First-principles data

Compound  Case  Theory  Product-state bond length of the newly formed B–Si bond [Å]  Product-state bond length of the newly formed Cl–Si bond [Å]
otherwise H-terminated Si(110)  reaction BCl3(g) → BCl2* + Cl* (dissociative adsorption) at two top atoms that surface each other across a trough (bare Si and bare Si), 1.25 nm² cell  r2SCAN+rVV10  2.03  2.10